First-principles data

formula & case & method & remark & preferred charge state for a Fermi level at the valence band top of amorphous InGaZn4O7 [e] & equilibrium charge state at E_F = E_C in a-InGaZn4O7 [e] \\
\hline
Hf-site Ga near the a-HfO2/a-InGaZn4O7 interface & a-HfO2 side, 3.8 Å from interface 1, site with 7 O nearest neighbors & HSE06 & one site in one model; shallow levels aren't counted; includes a wider rearrangement of the stack; its depth differs with its charge & 1 & -1 \\